C_O close to the interface of the a-SiO2/a-InGaZnO4 heterostructure, model no. 2, at a depth of 6.6 Å in amorphous InGaZnO4 from interface 1 / HISS (remark: one site in one model; shallow levels aren't counted; includes a wider rearrangement of the stack) / lowest-formation-energy charge state with the Fermi level at the valence band edge of amorphous InGaZnO4: 4 e / defect charge state with the Fermi level at the conduction band edge of amorphous InGaZnO4: -2 e